Computed values

When Pb3Hg2SeTe4 [R-3m] is calculated with optB88-vdW, the E_form is -0.26 eV atom⁻¹. When MgAgNiAl [F-43m] is calculated with DFT-LDA, the E_form is -0.29 eV atom⁻¹. When Ag2CuTaTe4 [P-42m] is calculated with PET-OMAD-S (machine-learned potential), the E_form is -0.17 eV atom⁻¹. When InAl3Sb2As2 [Amm2] is calculated with HSE, the E_form is -0.37 eV atom⁻¹. We ran HSE on TaNb5N6 [P-62m] and found that its E_form is -1.26 eV atom⁻¹. When ZrPtSi [Pnma, #62] is calculated with PET-OMAD-S (machine-learned potential), the E_form is -1.24 eV atom⁻¹. When ordered PtSi1.25Ge0.75 [P-43m, #215] is calculated with rMS-RPBEl, the E_form is -0.40 eV atom⁻¹. When Ag2TeF6 [P-31m] is calculated with rSCAN (remark: doubtful: it includes the strain energy of another functional's geometry), the E_form is -1.73 eV atom⁻¹.